Calculated properties

PBEsol gives Ta2W3MoC6 [Cm] a DOS within ~0.4 eV of EF of 0.424 states/eV per atom.
PBEsol gives a 2D form of GeSSe (remark: doubtful) a work function of 5.65 eV.
PBE gives Li6SiMoO8 [Pm, no. 6] ((001) biaxial strain, ε∥ = +3%, ε⊥ = 0) an energy relative to the unstrained structure of 7.302 meV atom⁻¹ and an average in-plane stress (σxx + σyy)/2 (tensile > 0) of 3.801 GPa.
r2SCAN gives antiperovskite Fe3AlC a DOS within ~0.2 eV of EF of 0.762 states/eV per atom, a spin polarization near the Fermi level of -53.39 % and a largest atomic spin magnetic moment of 2.109 Bohr magnetons.
LDA gives a 2D form of MoSeTe (remark: doubtful) an E_vac − E_CBM of 4.38 eV.
r2SCAN gives Sn5Si3 [P-43m, no. 215] a frequency of the lowest Γ-point optical mode (negative values denote imaginary frequencies) of 56.52 cm^-1.
LDA gives InAl3S6 [Cm] an average electron effective mass of 0.56 m_0.
PBE gives RhPt2 [P-3m1, no. 164] ((0001) biaxial strain, ε = +0.75%) a strain perpendicular to the (0001) plane of -0.708 %.
PET-OMat-S (machine-learned potential) gives Co2AlNi [Pmmm, no. 47] (remark: without LO-TO splitting) a top zone-centre optical mode of 322 cm^-1.
PBEsol predicts that Cs2Cd2I3Br3 [R-3m, no. 166] has a C44 of 13.46 GPa, a Poisson's ratio (Hill) of 0.303, a longitudinal sound speed in the polycrystalline material of 2.876 km/s, a polycrystalline transverse sound velocity of 1.530 km/s and a Debye temperature ΘD from the average sound velocity of 152.7 K.
PBEsol gives Sc2TaNbO8 [I-4, no. 82] ((001) biaxial strain, ε∥ = -3%, ε⊥ = 0) a harmonic mean of the directional hole effective masses of 1.483 m_0, an energy relative to the unstrained structure of 32.26 meV atom⁻¹ and an average in-plane stress (σxx + σyy)/2 (tensile > 0) of -17.35 GPa.
PET-OMat-S (machine-learned potential) predicts that vacancy-ordered double perovskite Cs2TeCl6 [Fm-3m, no. 225] has a K0 of 6 GPa.
PBE+D3(BJ) predicts that NbW3S3Se5 [Cm, no. 8] (ε = -1.5% along [001], all other strain components zero) (remark: doubtful) has a DOS within ~0.4 eV of EF of 0.271 states/eV per atom.
PBE gives CuNiO2 [P4/mmm, no. 123] (remark: doubtful) a DOS within ~0.2 eV of EF of 0.857 states/eV per atom and an average band velocity magnitude at EF of 4.089 10⁵ m/s.
HSE06 predicts that YScN2 [P4/mmm, no. 123] (under uniaxial strain of -1.5% in the [100] direction) (remark: doubtful: the step to a band edge, which was taken from another method's bands, may not hold here) has a computed band-gap energy of 0.89 eV.
r2SCAN gives Ag3CuNi2Sn2 [P-4m2, no. 115] (under uniaxial strain of +0.8% in the [100] direction) a DOS within ~0.2 eV of EF of 0.418 states/eV per atom.